First-principles data

BaPdS2, (110) film, about 11 Å thick by HSEsol -> ionization potential (IP) 4.17 eV
In₅PAs₂Sb₂ in Imm2, (100) facet, 4.4 Å slab by DFT-LDA -> ionization potential (IP) 5.18 eV
CeYbSe₃ in Cmcm, (100) facet, 8.0 Å slab by r2SCAN meta-GGA (remark: 4f levels left out) -> ionization potential (IP) 5.19 eV
CuV₂O₆ (copper metavanadate) in P1̄, (110) facet, 12.8 Å slab by HISS -> ionization potential (IP) 9.82 eV
Pb3S2Br2 in C2/m, (110) surface, 8.0 Å film by r2SCAN meta-GGA -> ionization potential (IP) 5.79 eV
CaSe₂O₅ (calcium diselenite) in C2/c, (001) facet, 13.4 Å slab by BEEF-vdW -> ionization potential (IP) 6.78 eV
CsIF₆ (cesium hexafluoroiodate(V)) in R3̄, (112̄0) facet, 12.2 Å slab by DFT (PBEsol) -> ionization potential (IP) 7.62 eV
Cs2TeCl4Br2 in I4/mmm, (100) surface, 15.1 Å film by r²SCAN+D4 -> ionization potential (IP) 6.48 eV
IrCs₂FCl₅ in I4mm, (100) facet, 10.7 Å slab by HSE03 (remark: doubtful: this k-mesh is coarse for a metal) -> ionization potential (IP) 6.82 eV
PbRa₂TeO₆ in Fm3̄m, (110) facet, 6.2 Å slab by HSE06 hybrid DFT -> ionization potential (IP) 5.91 eV
TiScLa₂O₆ in P2₁/c, (010) facet, 5.7 Å slab by HSE06 hybrid DFT -> ionization potential (IP) 3.39 eV
HBiSe₂O₆ in Cc, 2D form, 2-layer-thick film by SCAN (remark: doubtful) -> ionization potential (IP) 6.20 eV
Mo₃W₂Se₁₀, S incorporated on the Se sublattice (site 2 of 5) in a sheet, on 1 of 20 sublattice sites by TASK (remark: doubtful) -> ionization potential (IP) 5.36 eV
HgAgSI in P2₁2₁2₁, (010) facet, 7.6 Å slab by DFT-LDA -> ionization potential (IP) 6.04 eV
CsCl₂ in C2/m, (010) facet, 4.7 Å slab by DFT (PBEsol) -> ionization potential (IP) 6.19 eV
KAuO₂ (potassium aurate) in Cmcm, (100) facet, 6.5 Å slab by r2SCAN meta-GGA -> ionization potential (IP) 3.99 eV
SrSbO₂Cl in P2₁/m, (010) facet, 12.5 Å slab by HSE06 hybrid DFT -> ionization potential (IP) 5.94 eV
Sn2BiSbTe5 in Cm, (010) surface, 9.3 Å film by TM -> ionization potential (IP) 4.47 eV
AlGa₃Sc₂N₆ in Cmmm, (010) facet, 12.8 Å slab by sX-LDA -> ionization potential (IP) 4.33 eV
ZnCdSeTe in Cc, (010) facet, 8.6 Å slab by DFT (PBEsol) -> ionization potential (IP) 5.45 eV
K₄H₃F in I4/mmm, (100) facet, 5.5 Å slab by r2SCAN meta-GGA -> ionization potential (IP) 3.92 eV
Ta₃TeI₇ in P6₃mc, 2D form, 2-layer-thick film by MGGAC (remark: doubtful) -> ionization potential (IP) 5.66 eV
Pb3SnSe2Te2 in Cm, (010) surface, 11.0 Å film by TM -> ionization potential (IP) 4.49 eV
Ru₂CaO₆ in P3̄1m, (112̄0) facet, 10.4 Å slab by r2SCAN meta-GGA -> ionization potential (IP) 5.35 eV